Task: estimate the PBEsol+DMFT result for a (1 0 0) slab of CoAg3Cu2 [C2/m, monoclinic] (8.2 Å film).
Answer: largest persistent d-electron local moment in the paramagnet 1.293 μB, largest instantaneous d-shell magnetic moment 1.707 μB and m*/m_band 3.554

Q: What does HISS give for a (10-10) slab of Hf6ZnSn2 [P-62m, hexagonal] (19.8 Å film)?
A: The WF is 4.04 eV.

Q: What does HLE17 give for MgAu2O4 [C2/c, monoclinic]?
A: The calculated max. energy gap near EF is 1.879 eV and the calculated ε(lowest unoccupied) − ε(highest occupied) is 1.879 eV.

Task: estimate the HSE result for a (1 0 0) slab of TaZn8 [I4/mmm, tetragonal] (16.3 Å film).
Answer: mean density of states in a window of roughly ±0.2 eV centred on EF 0.305 states/eV per atom

Task: estimate the HSE result for a (0 1 0) slab of Ti2Ru [Cmcm, orthorhombic] (6.6 Å film).
Answer: WF 4.21 eV

Task: estimate the DFT-LDA result for a (1 0 1) slab of CaPd4Sn2 [I4/mcm, tetragonal] (14.5 Å film).
Answer: mean density of states in a window of roughly ±0.2 eV centred on EF 0.401 states/eV per atom

Q: What does GGA-PBEsol give for a (10-10) slab of Ta4W5 [P-3m1, trigonal] (15.7 Å film)?
A: The calculated VBM–CBM gap is 0.00 eV.

Task: estimate the r²SCAN result for a (0 1 0) slab of Fe3Si4 [C2/m, monoclinic] (7.2 Å film).
Answer: magnetic moment 0.90 μ_B/atom

Task: estimate the r²SCAN result for neutral Au on the Sc site (Au_Sc) (next to 6 Au, 2 Pt and 6 Sc) in Sc4PtAu3 [Pmmm, orthorhombic] (32-atom cell).
Answer: average outward relaxation of the first-neighbor shell around the defect 0.038 angstrom and maximum host-atom displacement 0.511 angstrom

Task: estimate the r²SCAN result for a (11-20) slab of InMnVF6 [P312, trigonal] (11.0 Å film).
Answer: ionization potential 5.28 eV

Q: What does GGA-PBEsol give for a (1 0 0) slab of GaAl4P4As [Imm2, orthorhombic] (3.9 Å film)?
A: The ionization potential is 5.86 eV.

Task: estimate the r2SCAN+D3(BJ) result for an atomically thin sheet of W2Mo3S5Se5 [Cm, monoclinic] (2 layers).
Answer: cleaving energy 0.47 J/m^2

Task: estimate the r2SCAN+SOC result for the (100) surface of RhAl8 [I4/mmm] (8.4 Å film).
Answer: mean density of states in a window of roughly ±0.2 eV centred on EF 0.362 states/eV per atom

Task: estimate the PET-OMat-S (machine-learned potential) result for kotulskite (PdTe).
Answer: E_f -0.37 eV/atom
Experiment gives it a formation enthalpy of -39 kJ/mol (298 K).

Q: What does GGA-PBEsol give for CaRhP [P213, cubic]?
A: The Poisson's ratio (Voigt–Reuss–Hill average) is 0.410.

Task: estimate the r²SCAN result for Ni-site Co (Co_Ni) in half-Heusler TiNiSb (1 in 8).
Answer: substitution energy -0.29 eV